Simulation summary

A P atom occupying a N lattice site (P_{N}) (6-fold site) in Mg3MnN3 (Cmcm, #63) (1 in every 12 substituted) was studied in HSE06, where its calculated widest gap in the density of states around EF equals 1.315 eV, its calculated gap between the highest occupied and lowest unoccupied levels equals 1.315 eV, its cell spin magnetic moment equals 0.000 μB and its maximum local spin moment equals 1.879 μB.